Computed values

Crystal	Space group	System	Method	Remark	Result
InGa2AlO6	R-3	-0.75% biaxial strain in the (0001) plane	r²SCAN	-	lowest optical-branch frequency at the BZ center (negative for an imaginary mode) 115.3 1/cm; mean clamped-ion dielectric constant 3.689; zero-frequency electronic refractive index (directional average) 1.921; optical birefringence (extraordinary minus ordinary) -0.147
Hf2ZrRh	No. 123	uniaxial strain ∥ [110]: +1.6%	GGA-PBEsol	-	volume 19.3 Å^3/atom
Li2SrTiO4	No. 121	constrained to the Li2BaTiO4 lattice	GGA-PBEsol	without LO-TO splitting	highest optical phonon frequency at Γ 691 1/cm
YAlPAs	R3m	-	HSE	-	CBM effective mass 1.45 m_e